Computed values

crystal & space group & theory & result \\
\hline
cubic CCo$_{3}$Li & Pm-3m & DFT-PBE & D$_{calc}$ 6.334 g/cm³; mean nearest-neighbor separation 2.012 Å; unit cell dimension a 3.716 Å; mean bond length between the Li site and its 12 nearest neighbours 2.628 Å \\
hexagonal BrSbW & P-6m2 & PBE+D3(BJ) & D$_{calc}$ 9.980 g/cm³; mean nearest-neighbor separation 2.740 Å; unit cell dimension a 3.193 Å; length of lattice vector c 14.53 Å; mean bond length between the Sb site and its 3 nearest neighbours 2.810 Å \\